[PBEsol] Ti4TaRu3Al2 (P4mm), (110) surface, 4.3 Å film: density of states within about 0.2 eV of the Fermi level = 0.887 states/eV per atom
[PBEsol] WRu5, film, in (10-10) orientation,, approximately 8 Å in thickness, {11-20}-oriented in the parent hexagonal frame, copper in place of the outermost ruthenium: density of states within about 0.2 eV of the Fermi level = 0.936 states/eV per atom
[rVV10] Hf2NbTe6 (#12), two-dimensional crystal, 1L: density of states within about 0.2 eV of the Fermi level = 0.552 states/eV per atom
[HSE06] YB(100) surface (#63), 3.5 Å thick film (remark: doubtful): density of states within about 0.2 eV of the Fermi level = 0.334 states/eV per atom
[N12] TiMo8 (#12): density of states within about 0.2 eV of the Fermi level = 0.591 states/eV per atom
[r2SCAN+D3(BJ)] Hf4MoPd (P4/mmm), (110) surface, 9.4 Å film: density of states within about 0.2 eV of the Fermi level = 1.093 states/eV per atom
[r2SCAN] Ti3Au5 (P4/mmm), (110) surface, 4.8 Å film: density of states within about 0.2 eV of the Fermi level = 0.758 states/eV per atom, spin polarisation near the Fermi level = 6.30 %, largest spin moment on one atom = 1.118 μB
[PBEsol] ZrNb2WN4(11-20) surface (#156), 7.4 Å thick film: density of states within about 0.2 eV of the Fermi level = 0.500 states/eV per atom
[HSE06] Ru3Co2Ni2 (#8): density of states within about 0.2 eV of the Fermi level = 0.533 states/eV per atom, spin polarisation near the Fermi level = -19.49 %, largest spin moment on one atom = 2.205 μB
[r2SCAN+SOC] Sc6RhAs2(10-10) surface (#189), 19.0 Å thick film: density of states within about 0.2 eV of the Fermi level = 1.084 states/eV per atom
[r2SCAN+D3(BJ)+SOC] NbAu4 (#87): density of states within about 0.2 eV of the Fermi level = 0.799 states/eV per atom
[PBEsol] V3Ru2(110) surface (#123), 6.3 Å thick film (remark: doubtful): density of states within about 0.2 eV of the Fermi level = 1.156 states/eV per atom
[HSE06] Zr2Ni3CuGa2(11-20) surface (#156), 8.2 Å thick film: density of states within about 0.2 eV of the Fermi level = 0.472 states/eV per atom
[HISS] ZrCuGa(11-20) surface (#187), 4.1 Å thick film: density of states within about 0.2 eV of the Fermi level = 0.811 states/eV per atom
[r2SCAN-L] Y5PtS4 (#139): density of states within about 0.2 eV of the Fermi level = 0.508 states/eV per atom
[HISS] MgHf2C (#160): density of states within about 0.2 eV of the Fermi level = 0.416 states/eV per atom, mean Fermi velocity = 5.151 10⁵ m/s
[LDA] Sc2ZrNiAu2Al3, film, in (010) orientation,, approximately 12 Å in thickness, {10-10}-oriented in the parent hexagonal frame, silver in place of the outermost gold: density of states within about 0.2 eV of the Fermi level = 0.768 states/eV per atom
[PBEsol+SOC] NpAs2 (P4/nmm), (100) surface, 9.8 Å film: density of states within about 0.2 eV of the Fermi level = 1.678 states/eV per atom, largest spin moment on one atom = 3.054 μB, largest orbital moment on one atom, in size = 3.328 μB
[r2SCAN+D3(BJ)] ScSe5 (#63), two-dimensional crystal, 2L (remark: doubtful): density of states within about 0.2 eV of the Fermi level = 0.306 states/eV per atom
[LDA] alpha-TiCl3: density of states within about 0.2 eV of the Fermi level = 0.675 states/eV per atom, spin polarisation near the Fermi level = 97.12 %, largest spin moment on one atom = 0.719 μB
[r2SCAN] LaPt2Ge(110) surface (#62), 7.7 Å thick film: density of states within about 0.2 eV of the Fermi level = 0.450 states/eV per atom
[r2SCAN+D3(BJ)] LaAu2GaSi(100) surface (#129), 4.3 Å thick film: density of states within about 0.2 eV of the Fermi level = 0.721 states/eV per atom
[LDA] Sc2HfIn (#123): density of states within about 0.2 eV of the Fermi level = 0.973 states/eV per atom, mean Fermi velocity = 3.103 10⁵ m/s
[BEEF-vdW] VRuIrGa(110) surface (#216), 4.2 Å thick film: density of states within about 0.2 eV of the Fermi level = 0.663 states/eV per atom
[LDA] HfAuCuZn(110) surface (#216), 4.5 Å thick film: density of states within about 0.2 eV of the Fermi level = 0.627 states/eV per atom
[optB88-vdW] Ti5NiGa4 (P4/mmm): density of states within about 0.2 eV of the Fermi level = 0.782 states/eV per atom
[vdW-DF] CoPt3 (Pmmm), (110) surface, 8.8 Å film: density of states within about 0.2 eV of the Fermi level = 1.281 states/eV per atom, spin polarisation near the Fermi level = -32.82 %, largest spin moment on one atom = 2.020 μB
[HSE06] TaNb2W3 (P4/mmm), (110) surface, 9.1 Å film: density of states within about 0.2 eV of the Fermi level = 0.649 states/eV per atom
[HSE06] WPtCu (#129): density of states within about 0.2 eV of the Fermi level = 0.354 states/eV per atom
[EV93] WIr3Co2(110) surface (#12), 10.1 Å thick film: density of states within about 0.2 eV of the Fermi level = 1.170 states/eV per atom, spin polarisation near the Fermi level = -31.68 %, largest spin moment on one atom = 1.961 μB
[r2SCAN+rVV10] AuNiBi2 (P-3m1), (10-10) surface, 3.8 Å film: density of states within about 0.2 eV of the Fermi level = 0.217 states/eV per atom
[LDA] Lu2PbCl2 (#166), two-dimensional crystal, 3L: density of states within about 0.2 eV of the Fermi level = 0.209 states/eV per atom